| Compound | Space group | System | Method | Remark | Result |
|---|---|---|---|---|---|
| (101)-oriented α-cristobalite SiO₂ with a single-silanol surface concentration of 4.9 × 10¹⁴ cm⁻² | - | Mo atom (in C4H13MoN2; bonded to H and 2 N, and to O of the surface) of the adsorbed product of the step O-Mo(NMe2)3* → O-MoH(NMe2)2* + MeN=CH2 (earlier: Mo(NMe2)4 binds at O-H and loses NMe2 as HNMe2), coverage 0.61 per nm² | HSE06 ΔSCF on r²SCAN+rVV10 geometries | its lab check passed, but had no case like this; not fully relaxed in its magnetic state; its calibration, in a metal, may not carry over; the product may have lower forms; less sure for a transition metal in a compound | BE(Mo 3d5/2) relative to E_vac of the surface prior to adsorption (single-line experimental calibration) 235.46 eV |
| (0001) face of beta-Si₃N₄ carrying 6.0 NH₂ sites and 6.0 NH sites per nm² | - | band of the antisymmetric Si-N stretch of NH bonded to two Si (one mode per cell) at the reacting site after the step N-H* + Si(nPr)Cl3 → N-Si(nPr)Cl2* + HCl, 1.5 nm² cell | rev-vdW-DF2 | the product may have lower forms | average interatomic distance in the bonds that stretch 1.709 angstrom |
| clean Ru(0001) surface | - | C atom (bonded to 3 F and C; C-F 1.35 Å, C-C 1.52 Å) of intact adsorbed hexafluoroacetylacetone (enol), coverage 0.99 per nm² | PBEsol ΔSCF on r²SCAN+rVV10 geometries | its lab check passed, but had no case like this | C 1s XPS peak position on a Fermi-referenced binding-energy scale calibrated with one measured line 290.89 eV |
| amorphous InGaZnO4 (cooled at 270 K/ps) | - | O atom (bonded to 2 Ga and 2 Zn; 2.70 Å from the defect) at an O vacancy holding one H (charge +1; as H on metal; the missing O was bonded to 1 In and 3 Zn; nearest metals Zn at 1.9 Å, Zn at 1.9 Å, Zn at 2.3 Å, In at 2.4 Å and Ga at 3.6 Å) | HSE06 on r²SCAN geometries | such values missed their lab check; a learned potential made the glass | ¹⁷O quadrupole coupling C_Q (eQV_zz/h) -2.71 MHz |
| aminated monoclinic HfO2(001), with 3.8 bridging NH2 and 3.8 bridging OH per nm² | - | etch step *Hf + *OH + HF(g) + H2O(g) → *Hf-F + H2O(g) + H2O(g) (HF turning OH into H2O, with H2O as the proton's relay), 1.06 nm² cell | ωB97M-V//r²SCAN+rVV10 | not checked against measurements; the surface is metastable, as it has a lower form | co-adsorption energy of both molecules before reaction (negative if bound) -1.08 eV |
| bare Si(100) slab with p(2×2) dimer buckling | - | Cl atom (bonded to Si of the surface) of reacted SiCl4 (split into Cl3Si (on Si) and Cl (on Si)), coverage 0.85 per nm² | r²SCAN ΔSCF on r²SCAN+rVV10 geometries | not checked against measurements; other products may be lower | Cl 2p3/2 core-level shift (CLS) from the line of Cl bound to Si in gas-phase SiCl₄ -2.72 eV; initial-state Cl 2p3/2 chemical shift referenced to Si-bonded Cl in the free SiCl₄ molecule -0.56 eV; final-state term of ΔBE(Cl 2p3/2) vs. gas-phase SiCl₄ (reference Cl bonded to Si) -2.16 eV |
| Mo | Im-3m | free-standing 0.47 nm thick (100) film, 3 atomic layers, 300 K, current along [011] | DFT (r2SCAN) | not checked against measurements; magnetic here, unlike the bulk, perhaps spuriously | width-normalized ballistic conductance at ΔE_F = -0.2 eV 8.96 G₀/nm; width-normalized ballistic conductance at ΔE_F = -0.1 eV 8.26 G₀/nm; width-normalized ballistic conductance at ΔE_F = +0.1 eV 7.74 G₀/nm; width-normalized ballistic conductance at ΔE_F = +0.2 eV 7.71 G₀/nm |
| amorphous In-Ga-Zn oxide (In:Ga:Zn = 2:1:2) | - | In atom (bonded to 5 O; to 6 O without the defect; 1.98 Å from the defect) at an O vacancy (charge 0; the missing O was bonded to 1 In, 1 Ga and 1 Zn; nearest metals Ga at 1.6 Å, Zn at 1.6 Å, In at 2.0 Å, In at 3.5 Å and Ga at 3.6 Å) | DFT (r2SCAN) | such values missed their lab check, which had only other elements; a learned potential made the glass; the sign means little, as η is near 1 | ¹¹⁵In NQCC (C_Q) -173 MHz; asymmetry parameter of the nuclear quadrupole interaction 0.99 |
| (111)-oriented polar orthorhombic Hf₀.₅Zr₀.₅O₂ (space group Pca2_1) between short-circuited (0001)-oriented ruthenium electrodes | - | 6 cation planes thick, ordered alloy, hcp Ru strained to fit the film, abrupt single-domain model, polarization counted from cubic fluorite, with 1/2 O removed for each outermost cation at its top interface, polarized away from the top interface | HSE06 band edges on the r²SCAN+rVV10 line-up | this method missed its lab check | n-type Schottky barrier with polarisation pointing away from the interface 2.04 eV; Φ_n (P pointing toward the interface) 2.44 eV; hole injection barrier at the electrode from which the polarization points away 3.69 eV; p-type SBH (polarization into the interface) 3.29 eV |